MgAg4In (C2/m) by r2SCAN -> ρλ product along the least favorable axis 11.2 ×10⁻¹⁶ Ω m²
ZrTi2NiPd3As4 (Pm, monoclinic) by r2SCAN -> ρλ product along the least favorable axis 163 ×10⁻¹⁶ Ω m²
Ho7Rh3 (P6_3mc, hexagonal) by r2SCAN -> ρλ product along the least favorable axis 77.1 ×10⁻¹⁶ Ω m²
CaPd6Au2 (P4_2/mnm, tetragonal) by r2SCAN -> ρλ product along the least favorable axis 15.0 ×10⁻¹⁶ Ω m²
Mg4IrIn (C2/c) by r2SCAN -> ρλ product along the least favorable axis 27.1 ×10⁻¹⁶ Ω m²
GdNiIn2 (Cmcm) by r2SCAN -> ρλ product along the least favorable axis 21.2 ×10⁻¹⁶ Ω m², charge-current spin polarization Pj -16 %
MgTi5N6 (C2/m, monoclinic) by r2SCAN -> ρλ product along the least favorable axis 15.7 ×10⁻¹⁶ Ω m²
NbPdAl2 (P4/mmm, tetragonal) by r2SCAN -> ρλ product along the least favorable axis 15.6 ×10⁻¹⁶ Ω m²
BaRhCuSb2 (P4/nmm, tetragonal) by r2SCAN -> ρλ product along the least favorable axis 34.7 ×10⁻¹⁶ Ω m²
Mn21Si2C6 (R3, rhombohedral) by r2SCAN -> ρλ product along the least favorable axis 48.0 ×10⁻¹⁶ Ω m², charge-current spin polarization Pj 11 %
Zr2VMn3 (R-3m) by r2SCAN -> ρλ product along the least favorable axis 30.5 ×10⁻¹⁶ Ω m², charge-current spin polarization Pj 51 %
Rb2Mo3As3 (P-6m2, hexagonal) by r2SCAN+rVV10 -> ρλ product along the least favorable axis 195 ×10⁻¹⁶ Ω m²
Pd5ZnAl2 (Pbam, orthorhombic) by r2SCAN -> ρλ product along the least favorable axis 25.4 ×10⁻¹⁶ Ω m²
PdAg4Au3 (C2/m) by r2SCAN -> ρλ product along the least favorable axis 11.8 ×10⁻¹⁶ Ω m²
Co9Si4B2 (I-42m, tetragonal) by r2SCAN -> ρλ product along the least favorable axis 35.9 ×10⁻¹⁶ Ω m², charge-current spin polarization Pj 67 %
Ca8Ag2Ga (Cm, monoclinic) by r2SCAN -> ρλ product along the least favorable axis 51.1 ×10⁻¹⁶ Ω m², charge-current spin polarization Pj 27 %
Ba2Ga3Ge (Fmmm, orthorhombic) by r2SCAN -> ρλ product along the least favorable axis 106 ×10⁻¹⁶ Ω m²
CuZn11Ga17 (Cm, monoclinic) by r2SCAN -> ρλ product along the least favorable axis 20.6 ×10⁻¹⁶ Ω m²
Mg2NiGe (P6_3/mmc, hexagonal) by r2SCAN -> ρλ product along the least favorable axis 22.6 ×10⁻¹⁶ Ω m²
SrPt3Ge (Cmcm, orthorhombic) by r2SCAN -> ρλ product along the least favorable axis 45.1 ×10⁻¹⁶ Ω m²
Ta3WMn4 (Pmmm, orthorhombic) by r2SCAN -> ρλ product along the least favorable axis 22.5 ×10⁻¹⁶ Ω m²
Sr5Al4 (C2/m) by r2SCAN -> ρλ product along the least favorable axis 54.4 ×10⁻¹⁶ Ω m²
CaNi5Sn3 (Cmcm, orthorhombic) by r2SCAN -> ρλ product along the least favorable axis 27.8 ×10⁻¹⁶ Ω m²
La2Ce2H9 (I4/mmm) by r2SCAN -> ρλ product along the least favorable axis 59.8 ×10⁻¹⁶ Ω m², charge-current spin polarization Pj -21 %